compound & system & theory & remark & +5/+3 CTL referenced to the VBM of amorphous InGaZn$_{4}$O$_{7}$ [eV] \\
\hline
N-on-O substitutional defect near the amorphous HfO$_{2}$/amorphous InGaZn$_{4}$O$_{7}$ heterointerface & 0.5 Å from interface 1 on the amorphous InGaZn$_{4}$O$_{7}$ side & HSE06 & one site in one model; the glass itself may hold the carrier; the defect moves or rebonds away from this site; its depth differs with its charge; this method missed its lab check & 1.50 \\